crystal & space group & method & DOS at E$_F$ [per eV per atom] \\
\hline
Au3 Ba2 Cu1 Ge4 & P$\bar{4}$m2, tetragonal & r2SCAN & 0.40 \\
Cr23C6 & Fm-3m & r2SCAN & 0.51 \\
Co3 F12 Na5 & P$\bar{6}$2m, hexagonal & r2SCAN+U & 0.48 \\
Ca2 Pd3 Pt6 Sr1 & R$\bar{3}$m, rhombohedral & r2SCAN & 0.58 \\
Ag1 Cu1 Si2 Sr1 & I$\bar{4}$m2, tetragonal & r2SCAN & 0.31 \\
ScTi2ZnN & P4/mmm & r2SCAN & 0.48 \\
Mo2 S2 Se4 Ti1 & P3m1, trigonal & r2SCAN+rVV10 & 0.19 \\
La2Pd4Al3Si & P-4m2 & r2SCAN & 0.64 \\
La2 Pd4 Sn3 Y1 & P$\bar{4}$m2, tetragonal & r2SCAN & 0.73 \\
Ba1 Ca2 La1 & R3m, rhombohedral & r2SCAN & 0.45 \\
V3Mo2Rh & P4/mmm & r2SCAN & 0.71 \\
Au3 Ba2 In1 Sn4 & P$\bar{4}$m2, tetragonal & r2SCAN & 0.35 \\
Cu2 Mn3 S8 Ti1 & R$\bar{3}$m, rhombohedral & r2SCAN & 0.39 \\
CaAg2Au10 & Fmmm & r2SCAN & 0.24 \\
P3 S1 Se4 Y8 & R$\bar{3}$m, rhombohedral & r2SCAN & 0.29 \\
Ca1 Mg5 Pt2 & Immm, orthorhombic & r2SCAN & 0.47 \\